Simulation summary

According to SevenNet-0 (machine-learned potential), MgMnZn4Se6 (space group P-6) (remark: doubtful: the cell and its end members may not have kept one structure) has a formation energy referenced to the P-62m phases of MgMn5Se6 and MgZn5Se6 of -13.77 meV per atom.